First-principles data

Sr2ZrTiO6 in P4mm, external pressure of 2 GPa by DFT (PBEsol) -> change in volume -1.336 %
ScAgC2 in P4/nmm, external pressure of 6 GPa by DFT (PBE) -> change in volume -4.407 %